DFT results

## CoSi (space group P2₁3), O atoms randomly occupying interstitial sites, c = 3.1/100 per lattice site, FM starting guess, static ions, averaged over current directions
PBEsol + Kubo-Greenwood results
remark: not checked against measurements; unreliable and perhaps mostly an artifact, as the method gives even the perfect crystal a sizable resistivity; the host has few or slow carriers, so it may be off severalfold
residual resistivity of one spin channel alone (spin parallel to the starting moments): 1000 μΩ cm
residual resistivity of one spin channel alone (spin antiparallel to the starting moments): 1000 μΩ cm